DFT results

VAu4O4 [I-4], in the unit cell of Ag4VO4
functional: GGA-PBEsol
mean NN distance: 1.932 Å
avg. NN distance at the Au site (3 neighbors): 2.338 Å

CrW2Ta2Ti [C2/m]
functional: SevenNet-l3i5 (machine-learned potential)
heat of formation: -0.11 eV/atom

W2Mo [Fmmm], +1.5% uniaxial strain along [010]
functional: PET-MAD-S 1.6 (machine-learned potential)
volume: 16.0 Å³ per atom

TiAl2SrO6 [P4/mmm]
functional: GGA-PBE
volume: 10.2 Å³ per atom

ordered In0.25Ga0.75Te0.5Se0.5 [P3m1]
functional: PBE+D3(BJ)
volume: 28.2 Å³ per atom

AlInO3, ultrathin sheet, in the unit cell of GaAlO3
functional: HSE06
remark: doubtful
electron affinity χ: 7.55 eV

B4P2AsSb [Pmm2], +1% uniaxial strain along [001]
functional: MACE-MPA-0 (machine-learned potential)
volume: 13.8 Å³ per atom

BiNaO2 [P4mm], at p = 5 GPa
functional: HSE06@PBE
calculated direct gap Eg,dir: 1.838 eV

NbS2 [P-3m1]
functional: GGA-PBEsol
N(E) within ~0.2 eV of EF: 0.539 states/eV per atom
mean Fermi velocity ⟨vF⟩: 4.878 10⁵ m/s

NiPtSi2 [Pmn2_1]
functional: GGA-PBEsol
N(E) within ~0.2 eV of EF: 0.290 states/eV per atom

ScAlN2 [Cm], +3% uniaxial strain along [001]
functional: PW91
calculated VBM–CBM gap: 3.05 eV

AlIn2GaO6 [R3]
functional: GGA-PBEsol
electron effective mass m*: 0.21 m0